DFT results

HSE06 gives RbAu2PSe4 in No. 23 (ε_biax = +0.75% in the (001) plane) a cell volume per atom of 31.2 A^3/atom.
LDA gives V4TiC5 in No. 166 (under 3 GPa pressure) a calculated band-gap energy of 0.00 eV.